| crystal | space group | case | theory | result |
|---|---|---|---|---|
| NiInTeO₆ | P4₂nm, No. 102 | at T = 600 K | r2SCAN+U | lattice thermal conductivity 4.1 W/(m·K); isotopically pure κph 4.2 W/(m·K); lattice thermal conductivity including grain-boundary scattering (100 nm grains) 3.5 W/(m·K); lattice contribution to the thermal diffusivity 1.2 mm²/s; isochoric heat capacity Cv 3.36 MJ/(m³ K); specific-heat-weighted anharmonic phonon linewidth in percent of frequency 3.1 |
| Al₃O₃N | Pnma, No. 62 | at T = 600 K | r²SCAN | lattice thermal conductivity 17 W/(m·K); isotopically pure κph 17 W/(m·K); lattice thermal conductivity including grain-boundary scattering (100 nm grains) 12 W/(m·K); lattice contribution to the thermal diffusivity 4.3 mm²/s; isochoric heat capacity Cv 4.01 MJ/(m³ K); specific-heat-weighted anharmonic phonon linewidth in percent of frequency 1.6 |
| SrAl₂(P₂O₇)₂ | P1̄, No. 2 | at T = 300 K | r²SCAN | lattice thermal conductivity along the a axis 4.8 W/(m·K); κL,b 4.8 W/(m·K); c-axis phonon thermal conductivity kph 2.9 W/(m·K) |
| strontium zinc oxide | R3̄m, No. 166 | at T = 300 K | r²SCAN | lattice thermal conductivity along the a axis 10 W/(m·K); κL,b 10 W/(m·K); c-axis phonon thermal conductivity kph 14 W/(m·K) |